DFT results

At the vdW-DF2 level, neutral interstitial N in Sc4YN5 [R-3m] (30-atom cell, from the pure elements) (remark: doubtful: it includes the strain energy of another functional's geometry) shows a ΔE_f of 4.13 eV.
At the PBEsol level, a neutral Ga vacancy (site 5 of 5) in Ga5AlP6 [Pm] (24-atom cell, from the pure elements) shows a ΔE_f of 4.14 eV.
According to r2SCAN, a neutral Mg monovacancy (5-fold site) in ordered Mg0.625Hg0.375 [P6_3/mcm] (32-atom cell, Mg-rich) has a ΔE_f of 1.17 eV.
According to PW91, a neutral Si vacancy (site 5 of 6) in SnSi11 [P-4m2] (24-atom cell, Sn-rich) (remark: doubtful: it includes the strain energy of another functional's geometry) has a ΔE_f of 2.92 eV.
According to r2SCAN+rVV10, neutral Ge on the Si site (site 2 of 2) in ordered Ge0.5Si2.5N4 [I-4] (28-atom cell, from the pure elements) (remark: doubtful: it includes the strain energy of another functional's geometry) has a ΔE_f of 2.42 eV.
At the MS2 level, a neutral Ge interstitial in SiGe [R3m] (32-atom cell, Ge-rich) (remark: doubtful: it includes the strain energy of another functional's geometry) shows a ΔE_f of 3.98 eV.
At the PET-MAD-S 1.6 (machine-learned potential) level, a neutral N monovacancy (site 1 of 4) in ordered Hf0.5Ti0.5N [P2/m] (24-atom cell, from the pure elements) shows a ΔE_f of 3.10 eV.
According to BLYP, a neutral P monovacancy in Ca3PI3 [I4_132] (28-atom cell, from the pure elements) (remark: doubtful: it includes the strain energy of another functional's geometry) has a ΔE_f of 5.03 eV.